First-principles data

- 4H-SiC [P63mc], Ir on Si's site, 4H polytype, charge -2, spin 3/2, on the hexagonal site of Si, about C3v symmetry, nucleus: Si with 4 C at 1.83 to 1.90 Å, 3.07 Å from the atom with the most spin, mean of 6 alike: HSE06 (remark: the isotropic part lacks core polarization) ²⁹Si isotropic hyperfine coupling constant -5.15 MHz, anisotropic HF interaction constant b for ²⁹Si (defined by A∥ = a + 2b) -0.21 MHz